PBEsol predicts that a Co adatom on Ru(10-10) has a distance to the nearest Ru atom (at the easiest hop's saddle) of 2.21 Å, a height above the clean surface's outermost atom (at the easiest hop's saddle) of 1.40 Å, a Bader charge (at the easiest hop's saddle) of 0.14 e and a magnitude of its Hirshfeld spin moment (at the easiest hop's saddle) of 1.75 μB.